Calculated properties

formula  symmetry  functional  result
monoclinic Sc$_5$AsTe$_5$  C2/m  r²SCAN+rVV10  absorptive part of the interband relative permittivity at 0.5 eV 5.9; absorptive part of the interband relative permittivity at 0.75 eV 8.6; absorptive part of the interband relative permittivity at 1 eV 5.8; absorptive part of the interband relative permittivity at 1.25 eV 4.6; absorptive part of the interband relative permittivity at 1.5 eV 4.2; absorptive part of the interband relative permittivity at 2 eV 7.0
orthorhombic ordered Ba$_{0.5}$Ca$_{0.5}$Si$_2$  Pbam  DFT (r2SCAN)  absorptive part of the interband relative permittivity at 0.5 eV 75; absorptive part of the interband relative permittivity at 0.75 eV 62; absorptive part of the interband relative permittivity at 1 eV 44; absorptive part of the interband relative permittivity at 1.25 eV 24; absorptive part of the interband relative permittivity at 1.5 eV 14; absorptive part of the interband relative permittivity at 2 eV 11
monoclinic CrCsBr$_3$  C2/c  r²SCAN+U+rVV10  computed VBM–CBM gap 1.28 eV
monoclinic HgAc$_2$O$_4$  C2/m  DFT (r2SCAN)  r2SCAN E$_g$ w/o SOC 2.56 eV